Calculated properties

F occupying the oxygen site in a-InGaZnO4 (mean over sites) was studied in r2SCAN meta-GGA (remark: a learned potential made the glass; not checked against measurements), where its reaction energy ΔE for V_O (charge 0) + ½F2 → filled site (charge +1) with EF at the conduction band minimum (negative if favourable) equals -4.83 eV and its reaction energy ΔE for V_O (charge +2) + ½F2 → filled site (charge +1) with EF at the conduction band minimum (negative if favourable) equals -4.50 eV.